First-principles data

| Compound | Space group | Case | Method | Result |
|---|---|---|---|---|
| triclinic Ge4SeS3 | P-1 | Si_{Ge} defect, ordered compound, not a random alloy, Wyckoff site 2i, 3 × S at d_avg = 2.44 Å | r²SCAN+rVV10 | distance from the Si atom to its nearest neighbour, S (charge +2) 2.04 Å; displacement of the Si atom from the lattice site (charge +2) 1.08 Å |
| zinc-blende ZnS | - | Si_{Zn} defect | r2SCAN | distance from the Si atom to its nearest neighbour, S (charge +2) 2.16 Å; displacement of the Si atom from the lattice site (charge +2) 0.00 Å; distance from the Si atom to its nearest neighbour, S (charge 0) 2.29 Å; displacement of the Si atom from the lattice site (charge 0) 1.38 Å |